- interstitial H close to the a-Al₂O₃/(2̄01)-oriented β-Ga₂O₃ interface, 0.2 Å into the β-Ga2O3 from interface 1, bonded to 1 O at charge +1, bonded to 3 Al at charge -1: HISS (remark: one site in one model; one charge is only metastable; its depth differs with its charge; the same calculation in HSE06 missed its lab check) (+1/0) charge transition level above the VBM of β-Ga₂O₃ 7.00 eV